First-principles data

compound & case & theory & remark & result \\
\hline
interstitial H near the interface of amorphous HfO2 on amorphous InGaZn4O7 & 1.8 Å into the amorphous HfO2 from interface 1, bonded to 1 O at charge +1, bonded to 1 Ga + 1 Zn at charge -1 & DFT-HSE06 & one site in one model; one charge is only metastable; its depth differs with its charge; this method missed its lab check & transition level above valence band of amorphous InGaZn4O7 (+1/-1) 3.29 eV; transition level below conduction band of amorphous InGaZn4O7 (+1/-1) -0.82 eV; transition level above valence band of amorphous HfO2 (+1/-1) 3.05 eV; transition level below conduction band of amorphous HfO2 (+1/-1) 2.51 eV \\
oxygen vacancy near the a-Al2O3/a-InGaZn4O7 interface & 3.0 Å from interface 1 in a-Al2O3, coordinated by 3 Al & DFT-HSE06 & one site in one model; one charge is only metastable; the defect moves or rebonds away from this site; not converged with the cell's size; a lower structure may be missing; this method missed its lab check & transition level above valence band of amorphous InGaZn4O7 (+2/0) 3.73 eV; transition level below conduction band of amorphous InGaZn4O7 (+2/0) -1.26 eV; transition level above valence band of amorphous Al2O3 (+2/0) 3.75 eV; transition level below conduction band of amorphous Al2O3 (+2/0) 1.69 eV \\